DFT results

With the RPA on formation and cohesion (on r2SCAN's orbitals), we obtain for cubic Ti7N8 in Fm-3m an E_coh (RPA) of 6.31 eV atom⁻¹.